Simulation summary

Formula & Symmetry & Theory & Width of hyperbolic range [eV] & Mean interband ε2 from 800 to 2500 nm \\
\hline
Mg5Rh4In & P4/mmm & r²SCAN & 0.00 & 35 \\
CaMg3Zn8 & R3m & r²SCAN & 0.00 & 73 \\
In3SnBi2 & C2/c & r2SCAN+rVV10 & 0.00 & 82 \\
tetragonal SrAg$_3$Au & I4mm & r²SCAN & 0.00 & 31 \\
tetragonal CaNi$_4$Ga$_4$ & P4$_2$/nmc & r²SCAN & 0.00 & 33 \\
Mg2CuZn2 & Pmmn & r²SCAN & 0.00 & 46 \\
LiRh3 & Imm2 & r²SCAN & 0.00 & 63 \\
Sc2Mg3Ru & P4/mmm & r²SCAN & 0.00 & 40 \\
orthorhombic Ta$_7$Mo & Cmmm & r²SCAN & 0.00 & 23 \\
ScRu2Ga & P4/mmm & r²SCAN & 0.00 & 25 \\
monoclinic Mg$_2$In$_6$Ga & C2/m & r²SCAN & 0.00 & 101 \\
hexagonal LaNiAl$_9$ & P6$_3$/mmc & r²SCAN & 0.00 & 80 \\